formula  case  functional  remark  average bond length in cation layer 1 from the surface (averaged over both surfaces) [Å]  average bond length in cation layer 2 from the surface (averaged over both surfaces) [Å]  average bond length in cation layer 3 from the surface (averaged over both surfaces) [Å]  average bond length in cation layer 4 from the surface (averaged over both surfaces) [Å]  average bond length in cation layer 5 from the surface (averaged over both surfaces) [Å]  average bond length in cation layer 6 from the surface (averaged over both surfaces) [Å]
slab model of the antipolar orthorhombic Pbca Hf0.5Zr0.5O2 (201) surface (free-standing, 12 cation layers)  indexed on a 10.0 × 5.2 × 5.1 Å cell, Hf and Zr in alternate planes, bare  r²SCAN+rVV10  not checked against measurements  2.054  2.141  2.157  2.143  2.140  2.142